{"formula": "InAlCTe", "sg": "R3m", "case": "neutral In interstitial, 28-atom cell, from the pure elements", "xc": "GGA-PBEsol", "formation energy [eV]": 2.79}
{"formula": "hexagonal TaMoSe₄", "sg": "P6̄m2, #187", "case": "neutral tantalum interstitial, 24-atom cell, chemical potentials of the pure elements", "xc": "PET-OMat-S (machine-learned potential)", "remark": "doubtful: it includes the strain energy of another functional's geometry", "formation energy [eV]": 2.12}
{"formula": "tetragonal Li₂ZnOSe", "sg": "P4/mmm, #123", "case": "neutral antisite zinc on the lithium sublattice, 40-atom cell, chemical potentials of the pure elements", "xc": "r²SCAN", "formation energy [eV]": 2.43}
{"formula": "rhombohedral GaS", "sg": "R3̄m, #166", "case": "neutral gallium vacancy, +2.4% biaxial (0001) strain, 52-atom supercell, S-rich conditions", "xc": "PBEsol+D3", "remark": "doubtful: it includes the strain energy of another functional's geometry", "formation energy [eV]": 1.06}
{"formula": "tetragonal Ti₂ZrCN₂", "sg": "I4mm, #107", "case": "neutral antisite nitrogen on the carbon sublattice, 30-atom cell, chemical potentials of the pure elements", "xc": "GGA-PBEsol", "formation energy [eV]": -1.89}
{"formula": "rhombohedral Sb₂SSeTe", "sg": "R3m, #160", "case": "neutral tellurium interstitial, 35-atom cell, chemical potentials of the pure elements", "xc": "DFT-LDA", "remark": "doubtful: it includes the strain energy of another functional's geometry", "formation energy [eV]": 1.83}
{"formula": "monoclinic TiTaNbO₆", "sg": "C2/m, #12", "case": "neutral antisite niobium on the tantalum sublattice (site 1 of 2), 36-atom cell, chemical potentials of the pure elements", "xc": "r²SCAN", "remark": "doubtful: it includes the strain energy of another functional's geometry", "formation energy [eV]": 0.73}
{"formula": "triclinic ordered Sb₂Te₂.₅Se₀.₅", "sg": "P1, #1", "case": "neutral hydrogen interstitial defect, 30-atom cell, chemical potentials of the pure elements", "xc": "GGA-PBE", "remark": "doubtful: it includes the strain energy of another functional's geometry", "formation energy [eV]": 1.12}